Crystal  Space group  Case  Theory  Result
trigonal SnSiC  No. 164  +1.5% uniaxial strain parallel to [1-100]  SevenNet-0 (machine-learned potential)  elastic strain energy 0.708 meV atom⁻¹; longitudinal stress in uniaxial tension (+) or compression (−) 0.748 GPa
hexagonal RbBrF2  No. 194  under biaxial strain of +2% in the (0001) plane  r2SCAN  elastic strain energy 1.220 meV atom⁻¹; direction-averaged in-plane stress σip (positive for tension) 0.360 GPa
15R-SiC  -  under biaxial strain of -0.8% in the (11-20) plane  MACE-MPA-0 (machine-learned potential)  elastic strain energy 2.211 meV atom⁻¹; direction-averaged in-plane stress σip (positive for tension) -4.241 GPa
TiPtSi  F-43m  +1% biaxial strain in the (110) plane  LDA  elastic strain energy 2.889 meV atom⁻¹; direction-averaged in-plane stress σip (positive for tension) 3.079 GPa
orthorhombic SbO2At  No. 63  (001) in-plane biaxial strain of +2%, no out-of-plane cell relaxation  r²SCAN+D3(BJ)  elastic strain energy 10.13 meV atom⁻¹; direction-averaged in-plane stress σip (positive for tension) 3.694 GPa
CsVS2  C2/c  -3% uniaxial strain along [010], other dimensions held  SevenNet-l3i5 (machine-learned potential)  elastic strain energy 1.634 meV atom⁻¹; longitudinal stress in uniaxial tension (+) or compression (−) -0.573 GPa
trigonal Y2CN2O2  No. 164  +2.25% [11-20]/[1-100] shear strain  r2SCAN  elastic strain energy 1.086 meV atom⁻¹; shear stress τ 1.111 GPa
monoclinic InGa3N3As  No. 8  under biaxial strain of +2% in the (010) plane  GFN1-xTB (tight binding)  elastic strain energy 6.046 meV atom⁻¹; direction-averaged in-plane stress σip (positive for tension) 2.925 GPa